[r²SCAN+rVV10] O3/fluorinated m-HfO2(-111) (18.3 F nm⁻²), 0.76 intact molecules per nm² (remark: the surface is metastable, as it has a lower form): energy cost of deforming the surface to its adsorbed geometry = 0.17 eV, distortion energy of the adsorbate, E_dist,ads = 0.01 eV, interaction energy of the deformed adsorbate and surface = -0.70 eV, ΔE_c,nl on adsorption (nonlocal dispersion term) = -0.23 eV, change in zero-point energy upon adsorption = 0.05 eV, highest-frequency harmonic mode of the adsorbate = 1268 cm⁻¹
[r²SCAN+rVV10] 2,2,6,6-tetramethyl-3,5-heptanedione (enol) adsorbed on amorphous SiO2 with 2.1 OSiMe3 and 2.1 OH per nm², 0.69 intact molecules per nm² (remark: distant slab atoms move, so it may depend on the cell's size; one small patch, and a learned potential made the glass; the surface is metastable, as it has a lower form; at best metastable, as a reacted form is lower in r2SCAN+rVV10): energy cost of deforming the surface to its adsorbed geometry = 0.22 eV, distortion energy of the adsorbate, E_dist,ads = 0.02 eV, interaction energy of the deformed adsorbate and surface = -1.13 eV, ΔE_c,nl on adsorption (nonlocal dispersion term) = -0.61 eV